1. CuLaAsF (P4/nmm): DFT-r2SCAN La-5d N(EF) per eV per La atom 0.033, La-4f N(EF) per eV per La atom 0.017, Cu-3d N(EF) per eV per Cu atom 0.026, As-4s N(EF) per eV per As atom 0.00, As-4p N(EF) per eV per As atom 0.053, F-2p N(EF) per eV per F atom 0.001
2. ZnPtNiTa (F-43m): DFT-r2SCAN average Bader charge of Ta 1.52 e, average Bader charge of Ni -0.39 e, average Bader charge of Pt -1.47 e, average Bader charge of Zn 0.33 e
3. Ho3Pd4Ge4 (Immm): DFT-r2SCAN C44 62.0 GPa, C55 60.2 GPa, C66 74.3 GPa
4. EuCuScTe3 (Cmcm): r2SCAN+rVV10 average QTAIM atomic volume of Eu 21.4 Å³, average QTAIM atomic volume of Cu 15.2 Å³, average QTAIM atomic volume of Sc 11.8 Å³, average QTAIM atomic volume of Te 37.4 Å³
5. Hf2NbRh (P4/mmm): DFT-r2SCAN intraband plasma frequency 4.64 eV, RMS Fermi velocity 4.21 ×10⁵ m/s, ρ·λ 10.6 ×10⁻¹⁶ Ω m², minimum plasma frequency 3.40 eV, maximum Drude plasma frequency 5.15 eV, ρ0λ along the best axis 8.88 ×10⁻¹⁶ Ω m²
6. Nb₂Te₉ (P-1): r2SCAN+rVV10 average QTAIM atomic volume of Nb 14.9 Å³, average QTAIM atomic volume of Te 36.6 Å³
7. Pd₂SrSi₂ (Fddd): DFT-r2SCAN absorption cross section per unit volume of a small sphere in water from 400 to 700 nm 34 μm²/μm³, absorption cross section per unit volume of a small sphere in water from 700 to 1350 nm 6.0 μm²/μm³
8. C₁₄H₂₆Cu₂N₄O₁₀ (P-1): r2SCAN+rVV10 B/G ratio 2.13, speed of longitudinal sound waves 4.50 km s⁻¹, transverse wave speed cT 2.42 km s⁻¹, average sound speed v_avg 2.70 km s⁻¹, T_Debye 390 K, minimum lattice thermal conductivity 1.2 W/m·K